Computed values

When OH⁻-induced splitting of Ti(OH)3-OTi(OH)3 (TiO2 model cluster) at its Ti–O bond under aqueous conditions (no further explicit waters, etchant at 1 mol/L, hydrolysis) is calculated with ωB97M-V/SMD//B3LYP-D4 (remark: this method missed its lab check; the change with temperature is unreliable; the metal has fewer neighbors than in many solids, so may react far more easily than its film; the metal may hold too few waters; with so few waters the barrier may be far off; ωB97M-V's barriers on metals are below measured ones; forms with a further bridge, which can be much lower, were left out), the largest free energy barrier at 80 °C measured from the reactants or any preceding minimum is 31.4 kJ/mol and the per-bond log10 TST rate (rate in s⁻¹) for 1 M etchant at T = 80 °C is 8.2.